Within r²SCAN, GaLiPdPt (space group #119) is found to have a gallium 4p occupation number per atom of 2.3 and an occupied Ga 4p band center relative to the Fermi level of -3.96 eV. Within r²SCAN+U, CeO₁₀Pu₄ (space group #139) is found to have a plutonium 5f occupation number per atom of 4.7, a DOS-weighted average of E − E_VBM over occupied Pu 5f states of -1.26 eV, an oxygen 2p occupation number per atom of 4.7 and a DOS-weighted average of E − E_VBM over occupied O 2p states of -2.55 eV. Within r²SCAN+rVV10, AuInMg₂Se₄ (space group #121) is found to have a gold 5d occupation number per atom of 9.8, a DOS-weighted average of E − E_VBM over occupied Au 5d states of -2.48 eV, an indium 5s occupation number per atom of 1.0, a DOS-weighted average of E − E_VBM over occupied In 5s states of -6.40 eV, an indium 5p occupation number per atom of 1.6 and a selenium 4p occupation number per atom of 5.0. Within r²SCAN, Y2AgSi (space group Amm2) is found to have an yttrium 4d occupation number per atom of 2.0, an occupied Y 4d band center relative to the Fermi level of -2.02 eV, a silver 4d occupation number per atom of 9.7, an occupied Ag 4d band center relative to the Fermi level of -5.54 eV, a silicon 3p occupation number per atom of 3.4 and an occupied Si 3p band center relative to the Fermi level of -2.12 eV. Ir₂TaW (space group #123) was studied in r²SCAN, where its tantalum 5d occupation number per atom equals 4.0, its occupied Ta 5d band center relative to the Fermi level equals -3.03 eV, its tungsten 5d occupation number per atom equals 4.9, its occupied W 5d band center relative to the Fermi level equals -2.91 eV, its iridium 5d occupation number per atom equals 7.9 and its occupied Ir 5d band center relative to the Fermi level equals -3.43 eV. Within r²SCAN, KLaO₆Ti₂ (space group #15) is found to have a potassium 3p occupation number per atom of 6.0, a DOS-weighted average of E − E_VBM over occupied K 3p states of -11.02 eV, a lanthanum 5d occupation number per atom of 1.1, a DOS-weighted average of E − E_VBM over occupied La 5d states of -1.91 eV, a lanthanum 4f occupation number per atom of 0.2 and a DOS-weighted average of E − E_VBM over occupied La 4f states of -0.96 eV. Within r²SCAN, AlCMnMo (space group #164) is found to have a carbon 2p occupation number per atom of 3.2 and an occupied C 2p band center relative to the Fermi level of -5.52 eV. Within r²SCAN, InPt₂RhY₃Zn₂ (space group #38) is found to have an yttrium 4d occupation number per atom of 2.1, an occupied Y 4d band center relative to the Fermi level of -2.70 eV, a rhodium 4d occupation number per atom of 8.6, an occupied Rh 4d band center relative to the Fermi level of -2.29 eV, a platinum 5d occupation number per atom of 9.1 and an occupied Pt 5d band center relative to the Fermi level of -3.55 eV. Within r²SCAN, La₂S₅Sn (space group #55) is found to have a sulfur 3p occupation number per atom of 4.6 and a DOS-weighted average of E − E_VBM over occupied S 3p states of -2.66 eV. AuBi₈Pd₃ (space group #148) was studied in r²SCAN+rVV10, where its palladium 4d occupation number per atom equals 9.3, its occupied Pd 4d band center relative to the Fermi level equals -3.49 eV, its gold 5d occupation number per atom equals 9.6, its occupied Au 5d band center relative to the Fermi level equals -5.12 eV, its bismuth 6s occupation number per atom equals 1.8 and its occupied Bi 6s band center relative to the Fermi level equals -10.99 eV. Within r²SCAN, F₁₂Pb₄Rb₃ (space group #204) is found to have a rubidium 4p occupation number per atom of 6.0, an occupied Rb 4p band center relative to the Fermi level of -9.39 eV, a lead 6s occupation number per atom of 1.8, an occupied Pb 6s band center relative to the Fermi level of -5.15 eV, a lead 6p occupation number per atom of 0.7 and an occupied Pb 6p band center relative to the Fermi level of -4.13 eV. CuInMo2O8 (space group C2/c) was studied in r²SCAN, where its molybdenum 4d occupation number per atom equals 3.4, its DOS-weighted average of E − E_VBM over occupied Mo 4d states equals -6.10 eV, its oxygen 2p occupation number per atom equals 4.8 and its DOS-weighted average of E − E_VBM over occupied O 2p states equals -4.71 eV. LaRhZn (space group #12) was studied in r²SCAN, where its zinc 3d occupation number per atom equals 10 and its occupied Zn 3d band center relative to the Fermi level equals -7.24 eV. Within r²SCAN, O₄ScSe (space group #7) is found to have a scandium 3d occupation number per atom of 1.2, a DOS-weighted average of E − E_VBM over occupied Sc 3d states of -2.82 eV, a selenium 4p occupation number per atom of 1.7, a DOS-weighted average of E − E_VBM over occupied Se 4p states of -5.67 eV, an oxygen 2p occupation number per atom of 4.9 and a DOS-weighted average of E − E_VBM over occupied O 2p states of -2.88 eV. Ti4VGe3 (space group I4/mcm) was studied in r²SCAN, where its titanium 3d occupation number per atom equals 3.0, its occupied Ti 3d band center relative to the Fermi level equals -1.57 eV, its vanadium 3d occupation number per atom equals 3.9, its occupied V 3d band center relative to the Fermi level equals -1.61 eV, its germanium 4s occupation number per atom equals 1.4 and its occupied Ge 4s band center relative to the Fermi level equals -9.24 eV. Within r²SCAN+U, Ba₂O₅Ti₂ (space group #47) is found to have a barium 5p occupation number per atom of 5.9, an occupied Ba 5p band center relative to the Fermi level of -13.18 eV, a titanium 3d occupation number per atom of 2.1, an occupied Ti 3d band center relative to the Fermi level of -4.25 eV, an oxygen 2p occupation number per atom of 5.0 and an occupied O 2p band center relative to the Fermi level of -4.85 eV.